Al3Sc (Pm-3m), C migration by the interstitial mechanism by r2SCAN + harmonic transition-state theory (remark: not checked against measurements) -> common logarithm of the diffusion constant in m² s⁻¹ at 100 °C -31.8, common logarithm of the diffusion constant in m² s⁻¹ at 400 °C -20.1, common logarithm of the diffusion constant in m² s⁻¹ at 800 °C -14.6, diffusion E_a (local Arrhenius slope, 400 °C) 1.95 eV, base-10 logarithm of the Arrhenius prefactor for diffusion in m²/s at 400 °C -5.4